Calculated properties

## TbInZrS5 [Cmc21]
r2SCAN+rVV10 results
remark: 4f moments left out
magnetic moment per atom: 0.00 Bohr magnetons per atom

## rhenium ruthenium zinc phosphide Re2RuZn2P3 [Cm]
r2SCAN+rVV10 results
magnetic moment per atom: 0.00 Bohr magnetons per atom

## Mg7B [R-3m]
r2SCAN results
magnetic moment per atom: 0.00 Bohr magnetons per atom

## Ge7S12F4 [P-4]
r2SCAN+rVV10 results
magnetic moment per atom: 0.00 Bohr magnetons per atom

## lead tin telluride Pb7SnTe8 [Fm-3m]
r2SCAN+rVV10 results
magnetic moment per atom: 0.00 Bohr magnetons per atom

## lithium platinum sulfide Li2PtS3 [C2/m]
r2SCANh results
magnetic moment per atom: 0.00 Bohr magnetons per atom

## SrGe4 [R-3m]
r2SCAN results
magnetic moment per atom: 0.00 Bohr magnetons per atom

## Ru2SiO7 [P222_1]
r2SCAN+rVV10 results
magnetic moment per atom: 0.00 Bohr magnetons per atom

## Hg2PoTe [Pbam]
r2SCAN+rVV10 results
magnetic moment per atom: 0.00 Bohr magnetons per atom

## lanthanum iron phosphide LaFe5P3 [P4mm]
r2SCAN results
magnetic moment per atom: 0.80 Bohr magnetons per atom

## calcium oxide Ca3O2 [Cmcm]
r2SCAN results
remark: the magnetic order is undecided
magnetic moment per atom: 0.02 Bohr magnetons per atom

## manganese indium chromium sulfide Mn2InCrS6 [C2/c]
r2SCAN+rVV10 results
remark: the magnetic order is undecided
magnetic moment per atom: 1.10 Bohr magnetons per atom

## scandium boride ScB [R-3m]
PBEsol results
magnetic moment per atom: 0.00 Bohr magnetons per atom

## Ga2WN4 [P4122]
r2SCAN results
magnetic moment per atom: 0.00 Bohr magnetons per atom

## ZrNi3 intermetallic [Pmmn]
r2SCAN results
magnetic moment per atom: 0.00 Bohr magnetons per atom

## Cr6C [P4/mmm]
r2SCAN results
magnetic moment per atom: 0.22 Bohr magnetons per atom

## hexagonal Cr5Si3 [P63/mcm]
r2SCAN results
magnetic moment per atom: 0.34 Bohr magnetons per atom

## strontium yttrium antimonide Sr3Y2Sb4 [R3c]
r2SCAN results
magnetic moment per atom: 0.00 Bohr magnetons per atom

## hafnium zirconium osmium silicide HfZr3Os3Si2 [P-62m]
r2SCAN results
magnetic moment per atom: 0.00 Bohr magnetons per atom

## ZrTiVO6 [Pca21]
r2SCAN results
remark: the magnetic order is undecided
magnetic moment per atom: 0.11 Bohr magnetons per atom

## Li2Pt5Al intermetallic [Immm]
r2SCAN results
magnetic moment per atom: 0.00 Bohr magnetons per atom

## magnesium manganese tantalum selenide MgMnTa2Se6 [P2_1/m]
r2SCAN+rVV10 results
magnetic moment per atom: 0.00 Bohr magnetons per atom

## U2VIr3 intermetallic [P6_3/mmc]
r2SCAN results
remark: the magnetic order is undecided
magnetic moment per atom: 0.72 Bohr magnetons per atom

## AcPtPb intermetallic [P6_3/mmc]
r2SCAN results
remark: the magnetic order is undecided
magnetic moment per atom: 0.18 Bohr magnetons per atom